Calculated properties

Compound; Space group; Theory; Directionally averaged hole effective mass (harmonic mean) [mₑ]
N4S5; P21; r²SCAN+D3(BJ); 2.151